DFT results

LDA predicts that the Mo5Pt4 (110) surface (I4/mmm, No. 139) (film thickness 11.8 Å) has a near-Fermi-level density of states (DOS, window half-width ≈ 0.2 eV) of 1.059 states/eV per atom.
HSE06 gives neutral V(Ti) in ordered Hf0.5Ti0.5Al2 (F-43m, No. 216) (48-atom supercell) a near-Fermi-level density of states (DOS, window half-width ≈ 0.4 eV) of 0.278 states/eV per atom.
HSE06 predicts that neutral V(N) (site 2 of 8) in Al4InN8Sc3 (Pm, No. 6) (48-atom supercell) has a theoretical largest spacing between adjacent energy levels near the Fermi level of 1.382 eV, a theoretical HOMO-LUMO energy gap ΔEHL of 0.955 eV, a total magnetic moment per cell of 1 Bohr magnetons and a max. atomic spin moment ms of 0.102 Bohr magnetons.
HSE06 gives the (11-20) surface of NaICl2 (P63/mmc) (10.9 Å film) an electron affinity (EA) of 3.88 eV.
HISS gives Li(Ag) (site 2 of 4) in Ag4Al7 (P1, No. 1) (1/12 substitution) a near-Fermi-level density of states (DOS, window half-width ≈ 0.4 eV) of 0.245 states/eV per atom.
HSE06 gives CoCu6Al3 (P3m1) a near-Fermi-level density of states (DOS, window half-width ≈ 0.4 eV) of 0.247 states/eV per atom, a spin polarization ratio near the Fermi energy of -10.51 % and a max. atomic spin moment ms of 1.711 Bohr magnetons.
PET-OMat-S (machine-learned potential) gives LaScCuNi3 (P3m1) a formation energy from the elements of -0.31 eV per atom.
PBEsol predicts that As4MoTa (P2/m, No. 10) has a theoretical electronic band gap of 0.00 eV.